Computed values

Formula  Symmetry  System  Theory  Remark  Result
a-InGaZnO (In:Ga:Zn = 1:3:6)  -  Zn atom (bonded to 4 O at 1.92 to 2.05 Å), pristine structure from quench run 8  LAK on r2SCAN geometries  such values missed their lab check; a learned potential made the glass  ⁶⁷Zn quadrupolar coupling constant C_Q 17.5 MHz
interstitial H in amorphous Ga-Zn oxide (Ga:Zn = 2:1)  -  168-atom sample no. 8  HSE06 (relaxed in HSE06) + transition-state theory with r2SCAN prefactors  a learned potential made the glass; the activation energy is too high, to judge by measurements  log10 of the effective defect diffusivity in cm²/s at 200 °C, Fermi level at the conduction band minimum, including trapping at charge -1 -14.3; log10 of the effective defect diffusivity in cm²/s at 300 °C, Fermi level at the conduction band minimum, including trapping at charge -1 -12.1; log10 of the effective defect diffusivity in cm²/s at 400 °C, Fermi level at the conduction band minimum, including trapping at charge -1 -10.5
oxidative addition step Rh(acac)(CO) (g) + HF (g) → RhH(acac)F(CO) (g)  -  acac: acetylacetonate  ωB97X-D3(BJ)  -  activation entropy at 298 K and 1 bar relative to the separated reactants on the singlet surface -141.1 J/(mol K); zero-point energy of the singlet transition state relative to the separated reactants -1.3 kJ/mol
HfSiO4  I41/amd, no. 141  F_{O}–F_{O}, charge +1, spin 1/2, about C2 symmetry, nucleus: O with 1 Si at 1.63 Å and 2 Hf at 2.12 to 2.26 Å, 3.49 Å from the atom with the most spin, mean of 2 alike  hybrid DFT (HSE06)  this charge is never the stable one  isotropic ¹⁷O HFCC -1.39 MHz; A_dip(¹⁷O) (A∥ = A_iso + 2A_dip) -0.56 MHz; oxygen-17 quadrupole coupling constant (QCC) -2.86 MHz; EFG asymmetry parameter η 0.89; Voronoi spin population of the atom 0.003 electrons; atomic p spin population ρ_p (PAW sphere) 0.002 electrons